DFT results

| crystal | space group | system | functional | frequency below which heat is carried in 100 nm grains (50%) [cm-1] | frequency below which heat is carried in 100 nm grains (90%) [cm-1] |
|---|---|---|---|---|---|
| monoclinic RbZrS2F | P2_1/m | at 300 kelvin | r2SCAN+rVV10 | 56 | 255 |